Calculated properties

MACE-MPA-0 (machine-learned potential) run on PtAg7 (Fm-3m) finished: softest optical mode frequency at q = 0 (negative if unstable) = 66.76 1/cm
LDA run on GaPbBi2 (Fm-3m) finished: softest optical mode frequency at q = 0 (negative if unstable) = 59.46 1/cm
rVV10 run on C2H2N2S (Pnma), P = 2 GPa finished: softest optical mode frequency at q = 0 (negative if unstable) = 32.05 1/cm
EAM (force field) run on Co4PtNi4 (I4/mmm) finished: softest optical mode frequency at q = 0 (negative if unstable) = 122.0 1/cm
PET-OMat-S (machine-learned potential) run on CoPt7 (I4/mmm) finished: softest optical mode frequency at q = 0 (negative if unstable) = 73.95 1/cm
r2SCAN+D3(BJ) run on Rb2NaNF6 (Fm-3m) finished: softest optical mode frequency at q = 0 (negative if unstable) = -86.04 1/cm, average high-frequency dielectric constant = 2.699, polarization-averaged long-wavelength refractive index = 1.643, birefringence (n_e − n_o) = 0.000
LDA run on dhcp aluminum, (0001) biaxial strain, ε = +1.5% finished: softest optical mode frequency at q = 0 (negative if unstable) = 84.59 1/cm
rigid-ion Morse (force field) run on Ca2Sc2O5 (P4/mmm) finished: softest optical mode frequency at q = 0 (negative if unstable) = -105.1 1/cm
rVV10 run on C20H20F6O4PS12 (P-1), P = 3 GPa finished: softest optical mode frequency at q = 0 (negative if unstable) = 44.19 1/cm
MACE-MPA-0 (machine-learned potential) run on VFeGaC (P6_3mc) finished: softest optical mode frequency at q = 0 (negative if unstable) = 76.04 1/cm
PET-OMat-S (machine-learned potential) run on TiNi3AlGa (Pmm2) (remark: doubtful) finished: softest optical mode frequency at q = 0 (negative if unstable) = 102.9 1/cm
HSE06 run on Ta2Nb7 (C2/m) finished: softest optical mode frequency at q = 0 (negative if unstable) = 69.85 1/cm
HISS run on Ru3Ge (Pm-3m) finished: softest optical mode frequency at q = 0 (negative if unstable) = 153.3 1/cm
r2SCAN+D3(BJ) run on MgPtO3 (P6_322) finished: softest optical mode frequency at q = 0 (negative if unstable) = 151.8 1/cm, average high-frequency dielectric constant = 4.984, polarization-averaged long-wavelength refractive index = 2.232, birefringence (n_e − n_o) = 0.600
rVV10 run on C2H6Cl2SO (P2_1) finished: softest optical mode frequency at q = 0 (negative if unstable) = 30.91 1/cm
PBEsol run on K5AgO2Po (P4/mmm) finished: softest optical mode frequency at q = 0 (negative if unstable) = 57.64 1/cm, average high-frequency dielectric constant = 3.669, polarization-averaged long-wavelength refractive index = 1.915
MACE-MPA-0 (machine-learned potential) run on TaSiCSn (Pmm2) finished: softest optical mode frequency at q = 0 (negative if unstable) = -38.20 1/cm
MACE-MPA-0 (machine-learned potential) run on CaTiP2O8 (C2/m) finished: softest optical mode frequency at q = 0 (negative if unstable) = 60.94 1/cm
PBEsol run on AgW3 (Fm-3m), lattice fixed to that of FeW3 finished: softest optical mode frequency at q = 0 (negative if unstable) = 130.5 1/cm
r2SCAN run on RbNCO (R3m) finished: softest optical mode frequency at q = 0 (negative if unstable) = 108.1 1/cm, average high-frequency dielectric constant = 1.990, polarization-averaged long-wavelength refractive index = 1.411, birefringence (n_e − n_o) = 0.196
PET-OMat-S (machine-learned potential) run on Co7Sn (Fm-3m) finished: softest optical mode frequency at q = 0 (negative if unstable) = 64.67 1/cm
rVV10 run on C7H6N2S8 (C2) finished: softest optical mode frequency at q = 0 (negative if unstable) = 34.18 1/cm
MACE-MPA-0 (machine-learned potential) run on Ti7Te (Fm-3m) finished: softest optical mode frequency at q = 0 (negative if unstable) = -44.52 1/cm
rVV10 run on C22H12N2O2S (P-1) finished: softest optical mode frequency at q = 0 (negative if unstable) = 30.42 1/cm